Computed values

* gas-phase ion-pair formation e⁻ + SeCl(OtBu) → SeCl⁻ + OtBu⁺ (rearranged) + e⁻: PBE0-D3(BJ)//ωB97X-D3(BJ) (remark: not checked against measurements) thermochemical threshold E_th(0 K) 5.87 eV